DFT results

Formula & Symmetry & Functional & Formation enthalpy [eV atom⁻¹] \\
\hline
ZrRh$_{2}$IrB & P4/mmm & r2SCAN & -0.76 \\